* NaCaNbSiO₆ (R3): hybrid DFT (HSE06) computed least direct gap 4.46 eV
* Sr₃YRuO₆ (R3̄c): DFT (r2SCAN) density 5.79 g/cm³, energy above competing phases 20 meV/atom, cohesive energy 5.79 eV/atom
* Li₃Mo₄O₅N₃ (P6₃mc): r2SCANh computed band gap 1.13 eV
* K₂MoCrAs₂ (P6̄): DFT (r2SCAN) shear modulus 10 GPa, Young's modulus 26 GPa
* CaZnS₂ (Cmc2₁): DFT (r2SCAN) energy of formation -1.59 eV/atom
* BaGe₂NbN₅ (R3m): DFT (r2SCAN) volume 13.4 Å³/atom
* Ba₂LaSc₂AlO₈ (Pmc2₁): DFT (r2SCAN) bulk modulus 127 GPa
* Ca₂GaSnN₃ (C2/m): DFT (r2SCAN) energy of formation -0.70 eV/atom